Simulation summary

With PBEsol+D3(BJ), we obtain for a substitutional germanium impurity at the phosphorus site (site 1 of 2) in ordered AlP0.5As0.5 (R3, #146) (sublattice concentration 1/8) (remark: doubtful: it includes the strain energy of another functional's geometry) a substitutional energy of 1.52 eV.
Calculations on a substitutional yttrium impurity at the scandium site in thortveitite-type Sc2Ge2O7 (sublattice concentration 1/6) with HSE06 yield a substitutional energy of -0.48 eV.
With SevenNet-0 (machine-learned potential), we obtain for a substitutional nitrogen impurity at the carbon site in Nb4ZnAlC2 (P-6m2, #187) (sublattice concentration 1/8) a substitutional energy of -0.99 eV.
With HSE06, we obtain for a substitutional fluorine impurity at the oxygen site (4-fold site) in Ba2UCuO6 (I4/m, #87) (sublattice concentration 1/18) (remark: doubtful: it includes the strain energy of another functional's geometry) a substitutional energy of -0.48 eV.
Calculations on a substitutional mercury impurity at the gallium site (site 2 of 3) in Ca2Zn3Ga4Si (C222, #21) (sublattice concentration 1/12) with OFR2 (remark: doubtful: it includes the strain energy of another functional's geometry) yield a substitutional energy of 0.39 eV.
With r²SCAN+SOC, we obtain for a substitutional cadmium impurity at the aluminum site (6-fold site) in Y3Ag2Al7 (C2/m, #12) (sublattice concentration 1/21) (remark: doubtful: it includes the strain energy of another functional's geometry) a substitutional energy of 0.63 eV.
With PBEsol, we obtain for a substitutional cadmium impurity at the gallium site (site 2 of 3) in Ba2Au3Ga4Ge (C222, #21) (sublattice concentration 1/12) a substitutional energy of 0.37 eV.
With rVV10, we obtain for a substitutional aluminum impurity at the niobium site (site 1 of 2) in NbSe2 (P6_3/mmc, #194) (sublattice concentration 1/12) a substitutional energy of 1.10 eV.
Calculations on a substitutional palladium impurity at the platinum site in V6PtIn (Pm-3, #200) (sublattice concentration 1/4) with PET-OMAD-S (machine-learned potential) yield a substitutional energy of 1.18 eV.
Calculations on a substitutional arsenic impurity at the silicon site (next to 3 Ru, 4 Sc and 2 Ti) in Sc2TiRu3Si3 (Cm, #8) (sublattice concentration 1/9) with r2SCAN yield a substitutional energy of -0.43 eV.
Calculations on As substituting for O (site 1 of 4) in Ba2ZnO3 (C2/c) (1 in 12) with vdW-DF yield a substitutional energy of 5.11 eV.
With MACE-MPA-0+D3(BJ) (machine-learned potential), we obtain for a substitutional iridium impurity at the cobalt site (site 1 of 8) in NbVCo2Ge2 (Pm, #6) (sublattice concentration 1/16) a substitutional energy of 0.36 eV.